DFT results

formula & symmetry & functional & remark & highest zone-center phonon frequency [cm-1] \\
\hline
Cu8Ga & I4/mmm & PET-OMat-S (machine-learned potential) & without LO-TO splitting & 212 \\